| Formula | Symmetry | Theory | Formation energy from the elements [eV per atom] | experiment |
|---|---|---|---|---|
| Rh6Cu5Sb | Cmmm | r2SCAN | -0.03 | - |
| Cr2Mn3Al | P4/mmm | r2SCAN | -0.08 | - |
| Fe15GaAl4 | P4/mmm | r2SCAN | -0.17 | - |
| Zr3Zn4Se | I4/mcm | r2SCAN | -0.60 | - |
| MoMn2Ir | Imm2 | r2SCAN | -0.17 | - |
| Sc3Ni2Al4 | P-6 | r2SCAN | -0.63 | - |
| TlCaScCl6 | P-31c | r²SCAN+rVV10 | -2.32 | - |
| C7H12O6 | P21 | r²SCAN+rVV10 | -0.57 | - |
| Zr4Co3Si | Pm | r2SCAN | -0.37 | - |
| Mg2ZrPt3 | P-3m1 | r2SCAN | -0.97 | - |
| NaClO2 | C2/c | r2SCAN | -0.72 | formation enthalpy -307.02 kJ/mol, or -0.79551 eV/atom (298 K) |
| PbSiTe3 | C2/m | r²SCAN+rVV10 | -0.19 | - |
| Cs6RaCl8 | Fm-3m | r²SCAN+rVV10 | -2.40 | - |
| ScNi2Ge2Si | I4/mmm | r2SCAN | -0.57 | - |
| CaIr2Zn3 | Cmcm | r2SCAN | -0.39 | - |
| KMnClF2 | P4/mmm | r²SCAN+U | -2.61 | - |